Calculations on cubic C4H12Br4FeAs in F-43m, No. 216 with HSE06+D3 yield a volume per atom of 15.8 Å³/atom.

With PET-OMat-S (machine-learned potential), we obtain for monoclinic HfO8Ta2Ti in P2/m, No. 10 (pressurized to 2.5 GPa) a volume per atom of 11.8 Å³/atom.

With optB88-vdW, we obtain for hexagonal Ga2P2Sr in P63/mmc, No. 194 a volume per atom of 23.2 Å³/atom.

Calculations on monoclinic ordered Sr0.5Ca0.5N2 in C2, No. 5 with HSE yield a volume per atom of 14.2 Å³/atom.